Computed values

Crystal & Case & Method & Remark & ⁷¹Ga NMR quadrupolar coupling parameter C_Q [MHz] \\
\hline
non-crystalline InGaZnO$_{4}$ & Ga atom (bonded to 4 O; 2.79 Å from the defect) at interstitial H (charge -1; as a hydroxyl; nearest metals Zn at 2.4 Å, Zn at 2.5 Å, Zn at 2.6 Å, In at 2.6 Å and Ga at 2.8 Å) & LAK on r²SCAN geometries & such values missed their lab check; a learned potential made the glass; it may ionize in a larger cell; metals trap two of the electrons, and in HSE06 such forms are almost never as stable as charge +1 & 14.3 \\